Simulation summary

Compound; System; Theory; Remark; Areal density of Zr(film)–La(electrode) contacts [per nm²]; d_min(Zr_film–La_electrode) [Å]; Average Zr(film)–La(electrode) bond length [Å]
ferroelectric orthorhombic (Pca2_1) ZrO2 (001) film sandwiched between short-circuited LaO-terminated LaNiO3(001) electrodes; 8 cation planes thick, cubic perovskite LaNiO3 strained to fit the film, abrupt single-domain model, polarization counted from cubic fluorite, at the interface that the polarization points toward; r2SCAN+rVV10; "not checked against measurements; the electrode is strained by up to 5.7%; an electrode reconstructed"; 30.0; 3.60; 3.67